- filled skutterudite SrPt₄Ge₁₂, Si_{Ge} center, substituted fraction x = 1/24: DFT-r2SCAN density of states within about 0.4 eV of the Fermi energy 0.474 states/eV per atom
- hexagonal TiTaAlC in #187, Ti-site vanadium, substituted fraction x = 1/8: DFT-HSE06 density of states within about 0.4 eV of the Fermi energy 0.269 states/eV per atom
- tetragonal La₂AsTe in #123, Teᵢ⁰ center, 32-atom supercell: r2SCAN+SOC density of states within about 0.4 eV of the Fermi energy 0.390 states/eV per atom
- tetragonal Ta₄RhGa in #97: optB88-vdW density of states within about 0.4 eV of the Fermi energy 0.895 states/eV per atom